formula	space group	theory	result
rhombohedral La₂Au₄CdGe	R3̄m	GGA-PBEsol	density 11.73 g/cm³; average nearest-neighbor distance 2.930 angstrom; lattice constant a 4.786 angstrom; cell length c 26.76 angstrom; mean distance between the cadmium site and the 8 closest atoms 3.046 angstrom
monoclinic TiTaCN	Cm	GGA-PBEsol	density 10.35 g/cm³; average nearest-neighbor distance 2.143 angstrom; lattice constant a 13.39 angstrom; b-axis length 3.066 angstrom; cell length c 6.135 angstrom; β angle of the conventional unit cell 103.2 deg